{"compound": "LiSbS₂", "space_group": "I4₁/amd", "system": "under 4 GPa pressure", "method": "WC", "remark": "doubtful: it includes the strain energy of another functional's geometry", "ΔH relative to Pmmm [meV/atom]": -328.6}